Relaxed structures from a DFT study of NiCp adsorbed on Si-terminated NiSi2(111) precovered with 15.6 Ni per nm²

They can include metastable forms and reference structures, such as a clean host or a free molecule. Learned potentials proposed many of the starting structures, and made any amorphous part.

A slab (C5H5Ni55Si72), relaxed in rev-vdW-DF2 with the first 54 atoms held:
137
Lattice="11.5344 0 0 -5.7672 9.9891 0 0 0 30" pbc="T T F"
Si 0 2.22 6
Si 3.845 2.22 6
Si 7.69 2.22 6
Si -1.922 5.55 6
Si 1.922 5.55 6
Si 5.767 5.55 6
Si -3.845 8.879 6
Si 0 8.879 6
Si 3.845 8.879 6
Ni 1.922 1.11 6.785
Ni 5.767 1.11 6.785
Ni 9.612 1.11 6.785
Ni 0 4.44 6.785
Ni 3.845 4.44 6.785
Ni 7.69 4.44 6.785
Ni -1.922 7.769 6.785
Ni 1.922 7.769 6.785
Ni 5.767 7.769 6.785
Si 0 0 7.57
Si 3.845 0 7.57
Si 7.69 0 7.57
Si -1.922 3.33 7.57
Si 1.922 3.33 7.57
Si 5.767 3.33 7.57
Si -3.845 6.659 7.57
Si 0 6.659 7.57
Si 3.845 6.659 7.57
Si 1.922 1.11 9.139
Si 5.767 1.11 9.139
Si 9.612 1.11 9.139
Si 0 4.44 9.139
Si 3.845 4.44 9.139
Si 7.69 4.44 9.139
Si -1.922 7.769 9.139
Si 1.922 7.769 9.139
Si 5.767 7.769 9.139
Ni 0 0 9.924
Ni 3.845 0 9.924
Ni 7.69 0 9.924
Ni -1.922 3.33 9.924
Ni 1.922 3.33 9.924
Ni 5.767 3.33 9.924
Ni -3.845 6.659 9.924
Ni 0 6.659 9.924
Ni 3.845 6.659 9.924
Si 0 2.22 10.709
Si 3.845 2.22 10.709
Si 7.69 2.22 10.709
Si -1.922 5.55 10.709
Si 1.922 5.55 10.709
Si 5.767 5.55 10.709
Si -3.845 8.879 10.709
Si 0 8.879 10.709
Si 3.845 8.879 10.709
Si -1.91 3.324 12.283
Si 1.934 3.325 12.292
Si 5.78 3.325 12.292
Si -3.833 6.649 12.289
Si 0.013 6.649 12.289
Si 3.857 6.651 12.284
Si -5.756 9.985 12.286
Si -1.91 9.984 12.282
Si 1.934 9.984 12.286
Ni 0.003 2.216 13.042
Ni 3.857 2.208 13.039
Ni 7.711 2.216 13.041
Ni -1.91 5.535 13.042
Ni 1.941 5.547 13.043
Ni 5.772 5.548 13.043
Ni -3.828 8.876 13.031
Ni 0.006 8.875 13.032
Ni 3.856 8.87 13.043
Si 1.922 1.108 13.918
Si 5.79 1.108 13.918
Si 9.623 1.101 13.948
Si 0.025 4.438 13.931
Si 3.856 4.427 13.932
Si 7.687 4.438 13.931
Si -1.912 7.754 13.918
Si 1.919 7.765 13.923
Si 5.792 7.764 13.923
Si -0.01 2.227 15.395
Si 3.859 2.179 15.389
Si 7.722 2.228 15.394
Si -1.908 5.516 15.393
Si 1.972 5.559 15.41
Si 5.744 5.557 15.411
Si 3.86 8.836 15.36
Si -3.806 8.887 15.379
Si -0.016 8.888 15.379
Ni 1.915 1.118 16.157
Ni 5.807 1.116 16.158
Ni 9.626 1.058 16.206
Ni 3.861 4.377 16.178
Ni 0.055 4.451 16.172
Ni 7.672 4.451 16.172
Ni -1.907 7.727 16.156
Ni 1.901 7.782 16.168
Ni 5.821 7.778 16.167
Ni -0.025 2.219 17.617
Ni 3.856 2.188 17.612
Ni 7.737 2.22 17.615
Ni -1.91 5.508 17.612
Ni 2.008 5.586 17.641
Ni 5.708 5.583 17.641
Ni 3.857 8.812 17.556
Ni -3.806 8.886 17.595
Ni -0.015 8.883 17.596
Si 1.934 3.33 18.095
Si 5.78 3.329 18.099
Si -3.836 6.646 18.088
Si 0.018 6.648 18.092
Si 1.945 9.98 18.074
Si 5.768 9.981 18.076
Si -1.91 3.31 18.294
Si -1.91 9.978 18.273
Si 3.86 6.683 18.644
Ni 1.911 1.11 18.712
Ni 5.801 1.11 18.709
Ni 0.035 4.44 18.721
Ni 7.678 4.44 18.722
Ni -1.912 7.74 18.72
Ni 3.857 4.409 18.755
Ni 1.889 7.803 18.755
Ni 5.828 7.803 18.751
Ni 9.62 1.048 18.854
Ni 3.862 8.67 19.965
H 9.519 1.581 21.047
C 9.57 0.495 21.186
H 0.245 0.1 21.343
H 1.636 9.895 21.376
C 2.684 9.621 21.47
C 4.994 9.725 21.456
C 3.183 8.36 21.909
C 4.616 8.423 21.896
H 2.581 7.505 22.206
H 5.297 7.625 22.182

A slab (C5H5Ni55Si72), relaxed in rev-vdW-DF2 with the first 54 atoms held:
137
Lattice="11.5344 0 0 -5.7672 9.9891 0 0 0 30" pbc="T T F"
Si 0 2.22 6
Si 3.845 2.22 6
Si 7.69 2.22 6
Si -1.922 5.55 6
Si 1.922 5.55 6
Si 5.767 5.55 6
Si -3.845 8.879 6
Si 0 8.879 6
Si 3.845 8.879 6
Ni 1.922 1.11 6.785
Ni 5.767 1.11 6.785
Ni 9.612 1.11 6.785
Ni 0 4.44 6.785
Ni 3.845 4.44 6.785
Ni 7.69 4.44 6.785
Ni -1.922 7.769 6.785
Ni 1.922 7.769 6.785
Ni 5.767 7.769 6.785
Si 0 0 7.57
Si 3.845 0 7.57
Si 7.69 0 7.57
Si -1.922 3.33 7.57
Si 1.922 3.33 7.57
Si 5.767 3.33 7.57
Si -3.845 6.659 7.57
Si 0 6.659 7.57
Si 3.845 6.659 7.57
Si 1.922 1.11 9.139
Si 5.767 1.11 9.139
Si 9.612 1.11 9.139
Si 0 4.44 9.139
Si 3.845 4.44 9.139
Si 7.69 4.44 9.139
Si -1.922 7.769 9.139
Si 1.922 7.769 9.139
Si 5.767 7.769 9.139
Ni 0 0 9.924
Ni 3.845 0 9.924
Ni 7.69 0 9.924
Ni -1.922 3.33 9.924
Ni 1.922 3.33 9.924
Ni 5.767 3.33 9.924
Ni -3.845 6.659 9.924
Ni 0 6.659 9.924
Ni 3.845 6.659 9.924
Si 0 2.22 10.709
Si 3.845 2.22 10.709
Si 7.69 2.22 10.709
Si -1.922 5.55 10.709
Si 1.922 5.55 10.709
Si 5.767 5.55 10.709
Si -3.845 8.879 10.709
Si 0 8.879 10.709
Si 3.845 8.879 10.709
Si -1.911 3.319 12.281
Si 1.933 3.32 12.281
Si 5.779 3.324 12.29
Si 0.01 6.648 12.281
Si -3.833 6.655 12.284
Si 3.856 6.655 12.285
Si -5.755 9.98 12.299
Si -1.913 9.979 12.284
Si 1.935 9.978 12.284
Ni 0.012 2.225 13.046
Ni 3.847 2.207 13.037
Ni 7.711 2.204 13.037
Ni -1.915 5.538 13.034
Ni 1.936 5.538 13.035
Ni 5.778 5.556 13.041
Ni 0.01 8.867 13.039
Ni -3.823 8.866 13.054
Ni 3.845 8.866 13.055
Si 1.919 1.095 13.937
Si 5.777 1.119 13.902
Si 9.64 1.094 13.937
Si 0.009 4.445 13.946
Si 3.867 4.422 13.912
Si 7.689 4.42 13.909
Si 5.778 7.786 13.944
Si -1.908 7.751 13.953
Si 1.929 7.752 13.955
Si 0.013 8.933 15.345
Si 3.807 2.18 15.396
Si 7.752 2.174 15.394
Si 0.015 2.251 15.403
Si -1.954 5.516 15.362
Si 1.976 5.513 15.364
Si 5.78 5.593 15.386
Si -3.797 8.862 15.427
Si 3.821 8.864 15.427
Ni 5.782 1.17 16.143
Ni 3.917 4.396 16.149
Ni 7.653 4.392 16.146
Ni 1.879 1.084 16.185
Ni 9.693 1.087 16.185
Ni 0.012 4.479 16.206
Ni -1.862 7.721 16.215
Ni 1.898 7.718 16.218
Ni 5.782 7.822 16.192
Ni 0.014 8.93 17.523
Ni 3.815 2.155 17.619
Ni 7.739 2.152 17.617
Ni 0.017 2.274 17.636
Ni -1.968 5.515 17.564
Ni 1.99 5.509 17.567
Ni 5.783 5.584 17.602
Si 0.014 6.652 17.648
Ni -3.74 8.857 17.666
Ni 3.763 8.858 17.666
Si 5.779 3.327 17.96
Si -5.754 9.979 18.031
Si -1.903 3.32 18.215
Si 1.93 3.321 18.246
Si -3.822 6.665 18.23
Si 3.85 6.664 18.218
Si -1.888 9.931 18.499
Si 1.916 9.93 18.511
Ni 1.912 1.085 18.741
Ni 9.646 1.089 18.739
Ni 5.78 1.16 18.682
Ni 3.881 4.415 18.683
Ni 7.681 4.411 18.682
Ni 5.779 7.794 18.72
Ni 0.009 4.589 18.772
Ni -1.778 7.631 18.897
Ni 1.807 7.628 18.897
Ni 0.016 9.101 19.87
C 0.01 5.862 20.429
H 0.004 4.75 20.622
C -1.161 6.665 20.734
C 1.189 6.654 20.73
H -2.136 6.218 20.938
H 2.162 6.2 20.927
C -0.701 7.893 21.348
C 0.742 7.887 21.343
H 1.389 8.53 21.941
H -1.34 8.539 21.952

A slab (C5H5Ni55Si72), relaxed in rev-vdW-DF2 with the first 54 atoms held:
137
Lattice="11.5344 0 0 -5.7672 9.9891 0 0 0 30" pbc="T T F"
Si 0 2.22 6
Si 3.845 2.22 6
Si 7.69 2.22 6
Si -1.922 5.55 6
Si 1.922 5.55 6
Si 5.767 5.55 6
Si -3.845 8.879 6
Si 0 8.879 6
Si 3.845 8.879 6
Ni 1.922 1.11 6.785
Ni 5.767 1.11 6.785
Ni 9.612 1.11 6.785
Ni 0 4.44 6.785
Ni 3.845 4.44 6.785
Ni 7.69 4.44 6.785
Ni -1.922 7.769 6.785
Ni 1.922 7.769 6.785
Ni 5.767 7.769 6.785
Si 0 0 7.57
Si 3.845 0 7.57
Si 7.69 0 7.57
Si -1.922 3.33 7.57
Si 1.922 3.33 7.57
Si 5.767 3.33 7.57
Si -3.845 6.659 7.57
Si 0 6.659 7.57
Si 3.845 6.659 7.57
Si 1.922 1.11 9.139
Si 5.767 1.11 9.139
Si 9.612 1.11 9.139
Si 0 4.44 9.139
Si 3.845 4.44 9.139
Si 7.69 4.44 9.139
Si -1.922 7.769 9.139
Si 1.922 7.769 9.139
Si 5.767 7.769 9.139
Ni 0 0 9.924
Ni 3.845 0 9.924
Ni 7.69 0 9.924
Ni -1.922 3.33 9.924
Ni 1.922 3.33 9.924
Ni 5.767 3.33 9.924
Ni -3.845 6.659 9.924
Ni 0 6.659 9.924
Ni 3.845 6.659 9.924
Si 0 2.22 10.709
Si 3.845 2.22 10.709
Si 7.69 2.22 10.709
Si -1.922 5.55 10.709
Si 1.922 5.55 10.709
Si 5.767 5.55 10.709
Si -3.845 8.879 10.709
Si 0 8.879 10.709
Si 3.845 8.879 10.709
Si -1.909 3.322 12.284
Si 1.932 3.323 12.289
Si 5.782 3.322 12.286
Si -3.831 6.651 12.287
Si 0.014 6.65 12.292
Si 3.856 6.653 12.284
Si -5.757 9.984 12.289
Si -1.908 9.981 12.283
Si 1.937 9.981 12.292
Ni 0.005 2.216 13.043
Ni 3.857 2.206 13.031
Ni 7.709 2.22 13.042
Ni -1.913 5.533 13.041
Ni 1.942 5.545 13.043
Ni 5.778 5.543 13.043
Ni -3.827 8.876 13.031
Ni 0.009 8.874 13.039
Ni 3.858 8.864 13.043
Si 1.927 1.108 13.917
Si 5.789 1.109 13.919
Si 9.62 1.089 13.932
Si 0.022 4.442 13.931
Si 3.851 4.42 13.922
Si 7.7 4.434 13.949
Si -1.911 7.75 13.919
Si 1.93 7.765 13.932
Si 5.787 7.774 13.922
Si -0.011 2.225 15.394
Si 3.861 2.18 15.378
Si 7.727 2.222 15.396
Si -1.905 5.516 15.395
Si 1.965 5.564 15.41
Si 5.753 5.557 15.36
Si 3.854 8.834 15.41
Si -3.803 8.886 15.378
Si -0.012 8.886 15.39
Ni 1.911 1.117 16.156
Ni 5.81 1.11 16.158
Ni 9.63 1.058 16.173
Ni 0.054 4.448 16.172
Ni 3.859 4.389 16.167
Ni 7.671 4.451 16.208
Ni -1.903 7.732 16.158
Ni 1.896 7.785 16.178
Ni 5.819 7.781 16.167
Ni -0.015 2.227 17.613
Ni 3.852 2.183 17.595
Ni 7.726 2.242 17.617
Ni -1.921 5.507 17.616
Ni 2.006 5.585 17.641
Ni 5.727 5.572 17.556
Ni 3.857 8.788 17.642
Ni -3.81 8.892 17.595
Ni -0.006 8.882 17.612
Si 1.932 3.33 18.088
Si 5.785 3.332 18.081
Si 0.018 6.648 18.102
Si 7.698 6.643 18.072
Si 1.941 9.98 18.099
Si 5.772 9.979 18.093
Si -1.92 3.328 18.293
Si -1.91 9.982 18.267
Si 3.884 6.636 18.638
Ni 1.917 1.113 18.724
Ni 5.795 1.119 18.709
Ni 9.618 1.079 18.721
Ni 0.03 4.448 18.721
Ni -1.918 7.74 18.709
Ni 3.867 4.37 18.752
Ni 1.914 7.774 18.756
Ni 5.839 7.781 18.753
Ni 7.654 4.463 18.854
Ni 5.6 5.641 19.966
H 8.133 4.218 21.04
C 7.184 4.749 21.18
H 5.684 3.078 21.354
H -3.708 6.9 21.358
C 5.912 4.137 21.459
C 7.042 6.154 21.461
C 5.008 5.145 21.902
C 5.71 6.397 21.904
H 3.973 4.989 22.195
H 5.302 7.361 22.199

A slab (C5H5Ni55Si72), relaxed in rev-vdW-DF2 with the first 54 atoms held:
137
Lattice="11.5344 0 0 -5.7672 9.9891 0 0 0 30" pbc="T T F"
Si 0 2.22 6
Si 3.845 2.22 6
Si 7.69 2.22 6
Si -1.922 5.55 6
Si 1.922 5.55 6
Si 5.767 5.55 6
Si -3.845 8.879 6
Si 0 8.879 6
Si 3.845 8.879 6
Ni 1.922 1.11 6.785
Ni 5.767 1.11 6.785
Ni 9.612 1.11 6.785
Ni 0 4.44 6.785
Ni 3.845 4.44 6.785
Ni 7.69 4.44 6.785
Ni -1.922 7.769 6.785
Ni 1.922 7.769 6.785
Ni 5.767 7.769 6.785
Si 0 0 7.57
Si 3.845 0 7.57
Si 7.69 0 7.57
Si -1.922 3.33 7.57
Si 1.922 3.33 7.57
Si 5.767 3.33 7.57
Si -3.845 6.659 7.57
Si 0 6.659 7.57
Si 3.845 6.659 7.57
Si 1.922 1.11 9.139
Si 5.767 1.11 9.139
Si 9.612 1.11 9.139
Si 0 4.44 9.139
Si 3.845 4.44 9.139
Si 7.69 4.44 9.139
Si -1.922 7.769 9.139
Si 1.922 7.769 9.139
Si 5.767 7.769 9.139
Ni 0 0 9.924
Ni 3.845 0 9.924
Ni 7.69 0 9.924
Ni -1.922 3.33 9.924
Ni 1.922 3.33 9.924
Ni 5.767 3.33 9.924
Ni -3.845 6.659 9.924
Ni 0 6.659 9.924
Ni 3.845 6.659 9.924
Si 0 2.22 10.709
Si 3.845 2.22 10.709
Si 7.69 2.22 10.709
Si -1.922 5.55 10.709
Si 1.922 5.55 10.709
Si 5.767 5.55 10.709
Si -3.845 8.879 10.709
Si 0 8.879 10.709
Si 3.845 8.879 10.709
Si -1.908 3.321 12.283
Si 1.938 3.322 12.291
Si 5.778 3.324 12.289
Si -3.835 6.653 12.289
Si 0.014 6.651 12.286
Si 3.858 6.652 12.284
Si -5.753 9.98 12.292
Si -1.911 9.982 12.284
Si 1.937 9.98 12.286
Ni 0.009 2.215 13.04
Ni 3.858 2.205 13.043
Ni 7.708 2.216 13.031
Ni -1.91 5.535 13.031
Ni 1.942 5.549 13.041
Ni 5.773 5.546 13.042
Ni -3.825 8.874 13.043
Ni 0.011 8.873 13.043
Ni 3.854 8.862 13.042
Si 1.93 1.105 13.933
Si 5.788 1.115 13.922
Si 9.624 1.091 13.919
Si 0.022 4.439 13.918
Si 3.854 4.419 13.931
Si 7.694 4.436 13.917
Si -1.916 7.749 13.922
Si 1.933 7.763 13.949
Si 5.789 7.772 13.932
Si -0.011 2.227 15.39
Si 3.853 2.175 15.41
Si 7.732 2.224 15.378
Si -1.908 5.51 15.377
Si 1.961 5.55 15.395
Si 5.758 5.556 15.394
Si 3.861 8.845 15.396
Si -3.8 8.893 15.411
Si -0.013 8.888 15.361
Ni 1.896 1.124 16.178
Ni 5.818 1.123 16.167
Ni 9.634 1.073 16.158
Ni 0.042 4.441 16.158
Ni 3.866 4.388 16.172
Ni 7.678 4.444 16.156
Ni -1.905 7.718 16.167
Ni 1.902 7.778 16.208
Ni 5.821 7.78 16.173
Ni 3.856 2.129 17.641
Ni -0.005 2.223 17.612
Ni 7.726 2.23 17.595
Ni -1.917 5.512 17.595
Ni 1.961 5.567 17.614
Ni 5.755 5.558 17.613
Ni 3.843 8.836 17.618
Ni -3.758 8.913 17.642
Ni -0.038 8.903 17.556
Si 1.942 3.319 18.104
Si 5.773 3.32 18.086
Si -3.833 6.66 18.096
Si 0.019 6.659 18.065
Si -5.749 9.977 18.097
Si 1.929 9.971 18.086
Si -1.909 3.322 18.267
Si 3.849 6.657 18.292
Si -1.882 9.966 18.64
Ni 9.618 1.081 18.709
Ni 0.027 4.45 18.708
Ni 3.853 4.409 18.721
Ni 7.684 4.442 18.724
Ni 5.797 7.779 18.721
Ni 1.914 1.113 18.756
Ni 5.838 1.125 18.753
Ni -1.894 7.7 18.754
Ni 1.883 7.785 18.853
Ni -0.16 8.979 19.966
H 2.315 7.451 21.037
C 1.392 8.026 21.178
H 7.898 0.156 21.351
H -0.18 6.423 21.357
C 0.094 7.471 21.46
C 1.314 9.435 21.459
C -0.762 8.519 21.906
C -0.005 9.739 21.903
H 5.399 0.731 22.198
H -1.802 8.41 22.203

A slab (C5H5Ni55Si72), relaxed in rev-vdW-DF2 with the first 54 atoms held:
137
Lattice="11.5344 0 0 -5.7672 9.9891 0 0 0 30" pbc="T T F"
Si 0 2.22 6
Si 3.845 2.22 6
Si 7.69 2.22 6
Si -1.922 5.55 6
Si 1.922 5.55 6
Si 5.767 5.55 6
Si -3.845 8.879 6
Si 0 8.879 6
Si 3.845 8.879 6
Ni 1.922 1.11 6.785
Ni 5.767 1.11 6.785
Ni 9.612 1.11 6.785
Ni 0 4.44 6.785
Ni 3.845 4.44 6.785
Ni 7.69 4.44 6.785
Ni -1.922 7.769 6.785
Ni 1.922 7.769 6.785
Ni 5.767 7.769 6.785
Si 0 0 7.57
Si 3.845 0 7.57
Si 7.69 0 7.57
Si -1.922 3.33 7.57
Si 1.922 3.33 7.57
Si 5.767 3.33 7.57
Si -3.845 6.659 7.57
Si 0 6.659 7.57
Si 3.845 6.659 7.57
Si 1.922 1.11 9.139
Si 5.767 1.11 9.139
Si 9.612 1.11 9.139
Si 0 4.44 9.139
Si 3.845 4.44 9.139
Si 7.69 4.44 9.139
Si -1.922 7.769 9.139
Si 1.922 7.769 9.139
Si 5.767 7.769 9.139
Ni 0 0 9.924
Ni 3.845 0 9.924
Ni 7.69 0 9.924
Ni -1.922 3.33 9.924
Ni 1.922 3.33 9.924
Ni 5.767 3.33 9.924
Ni -3.845 6.659 9.924
Ni 0 6.659 9.924
Ni 3.845 6.659 9.924
Si 0 2.22 10.709
Si 3.845 2.22 10.709
Si 7.69 2.22 10.709
Si -1.922 5.55 10.709
Si 1.922 5.55 10.709
Si 5.767 5.55 10.709
Si -3.845 8.879 10.709
Si 0 8.879 10.709
Si 3.845 8.879 10.709
Si -1.91 3.32 12.289
Si 1.934 3.322 12.284
Si 5.78 3.32 12.29
Si -3.833 6.654 12.282
Si 0.012 6.655 12.286
Si 3.856 6.655 12.286
Si -5.756 9.984 12.292
Si -1.909 9.985 12.292
Si 1.935 9.984 12.283
Ni 0.019 2.218 13.043
Ni 3.85 2.218 13.043
Ni 7.702 2.205 13.042
Ni -1.917 5.545 13.031
Ni 1.934 5.541 13.043
Ni 5.784 5.546 13.031
Ni -3.832 8.868 13.039
Ni 0.021 8.876 13.041
Ni 3.847 8.876 13.042
Si 1.934 1.097 13.932
Si 5.765 1.109 13.931
Si 9.637 1.108 13.931
Si -0.003 4.436 13.923
Si 3.87 4.435 13.923
Si 7.7 4.425 13.917
Si -1.899 7.767 13.918
Si 1.933 7.761 13.948
Si 5.767 7.768 13.918
Si 0.049 2.23 15.41
Si 3.821 2.227 15.411
Si 7.705 2.187 15.393
Si 1.939 5.507 15.36
Si -1.939 5.558 15.379
Si 5.805 5.559 15.379
Si -3.829 8.839 15.389
Si 0.032 8.889 15.394
Si 3.835 8.886 15.395
Ni 1.937 1.047 16.178
Ni 5.75 1.123 16.172
Ni 9.668 1.12 16.172
Ni 3.899 4.447 16.168
Ni 7.704 4.398 16.156
Ni -0.021 4.454 16.168
Ni 1.935 7.718 16.206
Ni -1.881 7.774 16.157
Ni 5.761 7.779 16.157
Ni 7.703 2.179 17.612
Ni 0.085 2.258 17.642
Ni 3.785 2.253 17.641
Ni 1.936 5.483 17.556
Ni -1.939 5.553 17.596
Ni 5.805 5.557 17.596
Ni -3.833 8.848 17.612
Ni 0.047 8.882 17.615
Ni 3.82 8.877 17.617
Si 0.012 0 18.091
Si 3.857 -0.001 18.104
Si -1.904 3.318 18.096
Si 5.775 3.317 18.084
Si 0.022 6.651 18.067
Si 3.845 6.651 18.084
Si -3.832 6.648 18.272
Si 1.935 9.97 18.292
Si 1.937 3.353 18.644
Ni 5.756 1.112 18.722
Ni 9.648 1.11 18.721
Ni 7.699 4.411 18.72
Ni -1.889 7.769 18.708
Ni 5.757 7.771 18.712
Ni 1.933 1.08 18.755
Ni -0.033 4.475 18.754
Ni 3.905 4.472 18.752
Ni 1.93 7.708 18.853
Ni 1.94 5.341 19.965
H 1.864 8.244 21.044
C 1.895 7.158 21.184
H -0.282 6.605 21.356
H 4.098 6.727 21.359
C 0.761 6.314 21.459
C 3.072 6.379 21.463
C 1.235 5.045 21.903
C 2.669 5.085 21.903
H 0.617 4.201 22.196
H 3.334 4.276 22.196
